Calculated properties

Formula; Space group; Case; Theory; Remark; Result
monoclinic Al₂Ga₂InSb₅; Cm; -; PET-OMAD-S (machine-learned potential); -; bulk modulus 48 GPa
tetragonal ZnIr₃Fe₂ (101); P4/mmm; 5.2 Å slab; DFT-PBEsol; -; surface energy σ 2.56 J m⁻²
orthorhombic ZnLa₂Ca (001); Immm; 18.4 Å slab; DFT (LDA); doubtful: it includes the strain energy of another functional's geometry; surface energy σ 1.16 J m⁻²
tetragonal Al₂PtSrSi; I4mm; neutral platinum on the aluminum site (PtAl), supercell of 25 atoms; DFT-r2SCAN; -; "average nearest-neighbor outward relaxation at the defect site -0.022 Å; maximum change in position of a host atom 0.151 Å"